Computed values

α-CsCl
functional: HSE06 hybrid DFT
computed minimum vertical band gap: 6.349 eV
measured: band gap 8.3 eV (CsCl type, mostly low-temperature values)

tetragonal BaPb₃Al₂Bi₂O₁₂ (#107), in the unit cell of BaPb₃Al₂Nb₂O₁₂
functional: r2SCAN meta-GGA
remark: doubtful: the gap is so narrow that the bands may be crossed or inverted
computed bandgap: 0.14 eV

GeSn2N4 (P21/m)
functional: DFT (PBE)
ΔEf: 0.32 eV/atom

hexagonal Hf₃CN₂ (#182), (0001)-plane biaxial strain: +2.4%, cell clamped out of plane
functional: TPSS
electronic density of states near the Fermi level (within about 0.4 eV): 0.294 states/eV per atom

tetragonal Ag₂In₂SnSb (#115)
functional: RPBE
volume per atom: 27.4 A^3/atom

hexagonal WMoSe₄ (#187), (0001)-plane biaxial strain: +2.4%, cell clamped out of plane
functional: DFT-LDA
remark: without LO-TO splitting
highest optical phonon frequency at Γ: 342 1/cm

hexagonal Ti₆ZnSn (#187)
functional: PET-OMAD-S (machine-learned potential)
bulk modulus: 117 GPa

Mg2SSe (P3m1)
functional: HSE03
computed minimum vertical band gap: 3.541 eV

Na5LiS6 (Amm2), +1.6% biaxial strain in the (010) plane
functional: WC
hole effective mass (harmonic mean over directions): 0.975 m_e
energy relative to the unstrained structure: 2.166 meV atom⁻¹
average in-plane stress (σxx + σyy)/2 (tensile > 0): 0.983 GPa

AlSb (R-3m)
functional: SCAN
electronic density of states near the Fermi level (within about 0.2 eV): 0.502 states/eV per atom
Fermi-surface average of vF: 14.13 10⁵ m/s

monoclinic Li₅AuCl₆ (#12)
functional: PET-MAD-S 1.6 (machine-learned potential)
modulus of rigidity (Hill average): 10.37 GPa
Hill-averaged Young's modulus: 27.63 GPa
isotropic Poisson ratio (VRH): 0.332
polycrystalline longitudinal sound velocity: 3.537 km/s
shear sound speed (polycrystalline): 1.772 km/s
ΘD (elastic): 223.3 K

Al8PAs7 (Pm)
functional: DFT (PBE)
hole effective mass (harmonic mean over directions): 0.241 m_e

InAlO3 (R3m), +0.8% uniaxial strain along [0001]
functional: DFT (PBE)
mean ε_trans: -0.222 %

trigonal Ga₈Se₅S₃ (#156), ε_biax = -0.5% in the (0001) plane
functional: PBE+D3(BJ)
volume per atom: 23.2 A^3/atom

rhombohedral Mg₂LaNi₉ (#166), ε_biax = -1% in the (0001) plane
functional: DFT (PBEsol)
ε⊥ (normal to the (0001) plane): 0.636 %

Sc4N3F3 (C2)
functional: DFT (PBEsol)
unit-cell edge length a: 10.14 Å
cell length b: 5.103 Å
c-axis lattice parameter: 5.658 Å
density ρ: 3.655 g/cc
average nearest-neighbor distance ⟨dNN⟩: 2.067 Å
β (conventional cell): 120.0 degrees

hexagonal AgIn (#187), -2% uniaxial strain parallel to [11-20]
functional: DFT (PBEsol)
c-axis lattice parameter: 4.540 Å
density ρ: 9.270 g/cc
average nearest-neighbor distance ⟨dNN⟩: 2.916 Å
shortest center-to-vertex distance in the In coordination polyhedron: 2.916 Å
largest In–ligand distance in the first coordination shell: 3.216 Å
mean ε_trans: 1.059 %

tetragonal LiCu₄PAs₂ (#123), under 16 GPa
functional: DFT (PBEsol)
volume change: -20.42 %

orthorhombic Pt₂GeSi (#26)
functional: DFT (PBE)
electronic density of states near the Fermi level (within about 0.4 eV): 0.249 states/eV per atom

monoclinic Nb₅C₂N₃ (#12)
functional: revPBE
ΔEf: -0.91 eV/atom

tetragonal Pt₃Fe (#123)
functional: PW91
electronic density of states near the Fermi level (within about 0.4 eV): 0.918 states/eV per atom
largest atomic spin magnetic moment: 3.337 μ_B
measured: Pt3Fe (phase not stated): ordered moment 3.3 μB (for Fe)

monoclinic MgCd₂HgTe₄ (#8)
functional: DFT (PBEsol)
electron effective mass: 0.07 m_e

trigonal Cd₂ZnSe₃ (#156), ε_biax = +1.5% in the (11-20) plane
functional: PET-OMAD-S (machine-learned potential)
energy relative to the unstrained structure: 3.048 meV atom⁻¹
average in-plane stress (σxx + σyy)/2 (tensile > 0): 1.242 GPa

trigonal InGaAlP₃ (#156)
functional: DFT (PBE)
electron effective mass: 0.11 m_e